Calculated properties

compound & symmetry & method & result & experimental value \\
\hline
GaAlSb$_2$ (gallium aluminum antimonide) & P2/m & PET-OMAD-S (machine-learned potential) & arithmetic mean of the Voigt and Reuss shear moduli 25.58 GPa; VRH-averaged elastic modulus E 64.85 GPa; Voigt-Reuss-Hill Poisson ratio ν$_{VRH}$ 0.267; Vickers hardness (empirical model) 3.863 GPa; isotropic aggregate V$_P$ 4.088 km/s; S-wave velocity of the polycrystalline material 2.303 km/s & Al0.5Ga0.5Sb (alloy, F-43m): Knoop hardness 335 kgf/mm² (polycrystal) \\
Zn$_5$SSe$_4$ & I$\bar{4}$ & DFT (PBEsol) & lowest zone-center optical phonon frequency (negative if imaginary) 76.62 1/cm; average κ$_L$ at 300 K 15.96 W/m-K; phonon thermal conductivity perpendicular to the c-axis at 300 K 16.04 W/m-K; c-axis phonon thermal conductivity κ$_{ph}$ at T = 300 K 15.81 W/m-K; directionally averaged lattice thermal conductivity at 300 K without isotope scattering 16.53 W/m-K & - \\